| compound | symmetry | case | method | remark | result |
|---|---|---|---|---|---|
| La2YCu3O6 | C2/m | +1.5% biaxial strain in the (001) plane | DFT-r2SCAN | doubtful | mean electron mass 0.72 m_e |
| C7H5NS5 | P-1 | -0.5% uniaxial strain along [100] | rVV10 | - | computed band gap 0.9 eV |
| Mn2NiO8 | #147 | 120° spin spiral | rev-vdW-DF2 | - | mean distance to the nearest neighbour 1.649 Å |
| Pd3NiSn2Sb6 | R-3 | - | MACE-MPA-0 (machine-learned potential) | - | bulk modulus 78 GPa |
| Ba2CoPtN | P4/mmm | - | HISS | - | density of states within about 0.4 eV of the Fermi level 0.051 states/eV per atom; largest spin moment on one atom 1.775 μB |
| LaTlS2 | #74 | - | DFT-PBEsol | - | energy of formation -1.4 eV/atom |
| Ruddlesden–Popper Sr4Cr3O10 | - | +1.6% (001) biaxial strain | DFT-PBEsol | not the ground state | computed band gap 0.0 eV |
| Ca2HfNb3Ir4 | #21 | - | MACE-MPA-0 (machine-learned potential) | - | lowest optical phonon at the zone centre (negative if imaginary) 72.20 cm⁻¹ |